{"compound": "PbSc2S4", "space_group": "R-3m", "method": "r²SCAN+rVV10", "formation enthalpy [eV/atom]": -1.75}
{"compound": "HfW2N", "space_group": "Cmmm", "method": "r²SCAN-L", "formation enthalpy [eV/atom]": -0.34}
{"compound": "Zr2TaNb5S12", "space_group": "P1", "method": "HSE06", "formation enthalpy [eV/atom]": -1.28}
{"compound": "HfSnO4", "space_group": "C2/c", "method": "r2SCAN", "formation enthalpy [eV/atom]": -2.76}
{"compound": "LaTiBiO6", "space_group": "P312", "method": "r2SCAN", "formation enthalpy [eV/atom]": -2.53}
{"compound": "Lu3N2", "space_group": "P-3m1", "method": "r²SCAN+SOC", "formation enthalpy [eV/atom]": -1.62}
{"compound": "Na4Mg2Zn2Sb3As", "space_group": "Fmm2", "method": "PBEsol", "formation enthalpy [eV/atom]": -0.30}
{"compound": "NaLi2I3Br6", "space_group": "C2/m", "method": "AM05", "formation enthalpy [eV/atom]": -0.97}